Simulation summary

Formula, Space group, Theory, Density of states N(E) averaged over approximately EF ± 0.2 eV [states/eV per atom]
Hf4ZnAlO2, P-6m2, SCAN+rVV10, 0.699